Computed values

With DFT-PBEsol, we obtain for HfMn2Ru2Ti2Zr in No. 115 a volume per atom of 15 Å³ per atom.